DFT results

Calculations on NiCd (space group Fd-3m) with r²SCAN yield an unscreened Drude plasma energy of 4.63 eV, an energy of the lowest-lying plasmon of 9.90 eV, a plasmonic quality factor −ε_1/ε_2 at 633 nm of 0.63, a solar energy absorption of an opaque layer of 32 %, a visible light transmittance of a 10 nm film of 28 % and a mean imaginary dielectric constant ε₂ due to interband transitions at wavelengths of 800 to 2500 nm of 36.

With r²SCAN+U, we obtain for Sr2NiFeO6 (space group No. 225) an unscreened Drude plasma energy of 3.60 eV, an energy of the lowest-lying plasmon of 4.19 eV, an extent of the optically clear region above the plasmon energy of 0.00 eV, a solar energy absorption of an opaque layer of 59 %, a visible light transmittance of a 10 nm film of 60 % and a mean imaginary dielectric constant ε₂ due to interband transitions at wavelengths of 800 to 2500 nm of 8.2.

With r²SCAN, we obtain for Y2Mg2Cu15 (space group No. 166) an unscreened Drude plasma energy of 5.00 eV, a lowest unscreened intraband plasma energy over electric-field directions of 4.93 eV, an energy of the lowest-lying plasmon of 12.05 eV, a plasmonic quality factor −ε_1/ε_2 at 633 nm of 1.0, a solar energy absorption of an opaque layer of 24 % and a visible light transmittance of a 10 nm film of 36 %.

With r²SCAN+U, we obtain for NaCuCoO4 (space group P2/m) an unscreened Drude plasma energy of 1.82 eV, a lowest unscreened intraband plasma energy over electric-field directions of 0.50 eV, an energy of the lowest-lying plasmon of 6.98 eV, a solar energy absorption of an opaque layer of 71 %, a visible light transmittance of a 10 nm film of 56 % and an energy width ΔE of the hyperbolic window of 0.32 eV.

With r²SCAN, we obtain for Zr2CuGe4 (space group No. 63) an unscreened Drude plasma energy of 3.53 eV, a lowest unscreened intraband plasma energy over electric-field directions of 2.23 eV, an energy of the lowest-lying plasmon of 17.85 eV, a solar energy absorption of an opaque layer of 42 %, a visible light transmittance of a 10 nm film of 18 % and an energy width ΔE of the hyperbolic window of 0.00 eV.

Calculations on Sr3PdZn (space group No. 11) with r²SCAN yield an unscreened Drude plasma energy of 3.16 eV, a lowest unscreened intraband plasma energy over electric-field directions of 2.75 eV, an energy of the lowest-lying plasmon of 7.24 eV, a plasmonic quality factor −ε_1/ε_2 at 633 nm of 0.52, a solar energy absorption of an opaque layer of 40 % and a visible light transmittance of a 10 nm film of 46 %.

With r²SCAN, we obtain for Fe2NbGa (space group No. 123) an unscreened Drude plasma energy of 2.56 eV, a lowest unscreened intraband plasma energy over electric-field directions of 2.23 eV, an energy of the lowest-lying plasmon of 19.73 eV, a solar energy absorption of an opaque layer of 41 %, a visible light transmittance of a 10 nm film of 14 % and an energy width ΔE of the hyperbolic window of 0.00 eV.

Calculations on HoAgSn (space group No. 186) with r²SCAN yield an unscreened Drude plasma energy of 1.97 eV, a lowest unscreened intraband plasma energy over electric-field directions of 1.37 eV, an energy of the lowest-lying plasmon of 13.14 eV, a solar energy absorption of an opaque layer of 50 %, a visible light transmittance of a 10 nm film of 17 % and an energy width ΔE of the hyperbolic window of 0.01 eV.

With r²SCAN, we obtain for La5PtIn2 (space group No. 55) an unscreened Drude plasma energy of 1.98 eV, a lowest unscreened intraband plasma energy over electric-field directions of 1.80 eV, an energy of the lowest-lying plasmon of 11.59 eV, a plasmonic quality factor −ε_1/ε_2 at 633 nm of 0.25, a solar energy absorption of an opaque layer of 41 % and a visible light transmittance of a 10 nm film of 29 %.

With r²SCAN, we obtain for YSc2Ga6 (space group No. 191) an unscreened Drude plasma energy of 4.88 eV, a lowest unscreened intraband plasma energy over electric-field directions of 4.48 eV, an energy of the lowest-lying plasmon of 14.96 eV, a solar energy absorption of an opaque layer of 43 %, a visible light transmittance of a 10 nm film of 17 % and an energy width ΔE of the hyperbolic window of 0.00 eV.

Calculations on YRhSb (space group No. 189) with r²SCAN yield an unscreened Drude plasma energy of 2.35 eV, a lowest unscreened intraband plasma energy over electric-field directions of 1.96 eV, an energy of the lowest-lying plasmon of 14.90 eV, a solar energy absorption of an opaque layer of 52 %, a visible light transmittance of a 10 nm film of 29 % and an energy width ΔE of the hyperbolic window of 0.00 eV.

With r²SCAN, we obtain for Mo12PtGe3 (space group No. 47) an unscreened Drude plasma energy of 3.82 eV, a lowest unscreened intraband plasma energy over electric-field directions of 2.84 eV, an energy of the lowest-lying plasmon of 23.47 eV, a plasmonic quality factor −ε_1/ε_2 at 633 nm of 0.01, a solar energy absorption of an opaque layer of 35 % and a visible light transmittance of a 10 nm film of 12 %.

With r²SCAN, we obtain for TaNiAu (space group Imm2) an unscreened Drude plasma energy of 4.47 eV, a lowest unscreened intraband plasma energy over electric-field directions of 3.15 eV, an energy of the lowest-lying plasmon of 14.06 eV, a solar energy absorption of an opaque layer of 47 %, a visible light transmittance of a 10 nm film of 19 % and an energy width ΔE of the hyperbolic window of 0.00 eV.

With r²SCAN+rVV10, we obtain for Y3Te2Se2 (space group C2/m) an unscreened Drude plasma energy of 3.12 eV, a lowest unscreened intraband plasma energy over electric-field directions of 2.63 eV, an energy of the lowest-lying plasmon of 1.35 eV, an extent of the optically clear region above the plasmon energy of 0.93 eV, a solar energy absorption of an opaque layer of 69 % and a visible light transmittance of a 10 nm film of 74 %.

With r²SCAN, we obtain for LaYSbO2 (space group No. 107) an unscreened Drude plasma energy of 4.38 eV, a lowest unscreened intraband plasma energy over electric-field directions of 0.26 eV, an energy of the lowest-lying plasmon of 2.14 eV, an extent of the optically clear region above the plasmon energy of 0.65 eV, a solar energy absorption of an opaque layer of 52 % and a visible light transmittance of a 10 nm film of 93 %.

Calculations on BaAg (space group No. 62) with r²SCAN yield an unscreened Drude plasma energy of 2.60 eV, a lowest unscreened intraband plasma energy over electric-field directions of 2.41 eV, an energy of the lowest-lying plasmon of 7.56 eV, a plasmonic quality factor −ε_1/ε_2 at 633 nm of 0.60, a solar energy absorption of an opaque layer of 42 % and a visible light transmittance of a 10 nm film of 44 %.

Calculations on ordered RhSb0.5As0.5 (space group No. 31) with r²SCAN yield an unscreened Drude plasma energy of 3.26 eV, a lowest unscreened intraband plasma energy over electric-field directions of 2.47 eV, an energy of the lowest-lying plasmon of 20.07 eV, a solar energy absorption of an opaque layer of 49 %, a visible light transmittance of a 10 nm film of 22 % and an energy width ΔE of the hyperbolic window of 0.00 eV.

With r²SCAN, we obtain for ScRh3Al2 (space group No. 164) an unscreened Drude plasma energy of 3.12 eV, a lowest unscreened intraband plasma energy over electric-field directions of 2.54 eV, a plasmonic quality factor −ε_1/ε_2 at 633 nm of 0.12, a solar energy absorption of an opaque layer of 47 %, a visible light transmittance of a 10 nm film of 32 % and a mean imaginary dielectric constant ε₂ due to interband transitions at wavelengths of 800 to 2500 nm of 34.

Calculations on NbCuZn11 (space group No. 12) with r²SCAN yield an unscreened Drude plasma energy of 4.37 eV, a lowest unscreened intraband plasma energy over electric-field directions of 3.92 eV, an energy of the lowest-lying plasmon of 13.29 eV, a solar energy absorption of an opaque layer of 41 %, a visible light transmittance of a 10 nm film of 16 % and an energy width ΔE of the hyperbolic window of 0.00 eV.

Calculations on ordered Mg0.5Zn0.5Al3 (space group No. 38) with r²SCAN yield an unscreened Drude plasma energy of 10.03 eV, a lowest unscreened intraband plasma energy over electric-field directions of 9.74 eV, an energy of the lowest-lying plasmon of 15.14 eV, a plasmonic quality factor −ε_1/ε_2 at 633 nm of 1.2, a solar energy absorption of an opaque layer of 12 % and a visible light transmittance of a 10 nm film of 8 %.

With r²SCAN, we obtain for Sr2PdPt3Sn4 (space group P-4m2) an unscreened Drude plasma energy of 4.57 eV, a lowest unscreened intraband plasma energy over electric-field directions of 3.07 eV, an energy of the lowest-lying plasmon of 12.10 eV, a plasmonic quality factor −ε_1/ε_2 at 633 nm of 0.85, a solar energy absorption of an opaque layer of 35 % and a visible light transmittance of a 10 nm film of 39 %.

With r²SCAN, we obtain for La2Au3Si (space group No. 69) an unscreened Drude plasma energy of 3.07 eV, a lowest unscreened intraband plasma energy over electric-field directions of 2.58 eV, an energy of the lowest-lying plasmon of 12.28 eV, a plasmonic quality factor −ε_1/ε_2 at 633 nm of 0.33, a solar energy absorption of an opaque layer of 43 % and a visible light transmittance of a 10 nm film of 35 %.

Calculations on Y2Zn16In (space group No. 160) with r²SCAN yield an unscreened Drude plasma energy of 4.42 eV, a lowest unscreened intraband plasma energy over electric-field directions of 4.24 eV, an energy of the lowest-lying plasmon of 12.78 eV, a solar energy absorption of an opaque layer of 35 %, a visible light transmittance of a 10 nm film of 11 % and an energy width ΔE of the hyperbolic window of 0.00 eV.

With r²SCAN, we obtain for Ba2Sr2PdAu2 (space group No. 12) an unscreened Drude plasma energy of 2.56 eV, a lowest unscreened intraband plasma energy over electric-field directions of 2.27 eV, an energy of the lowest-lying plasmon of 7.94 eV, a plasmonic quality factor −ε_1/ε_2 at 633 nm of 0.42, a solar energy absorption of an opaque layer of 47 % and a visible light transmittance of a 10 nm film of 52 %.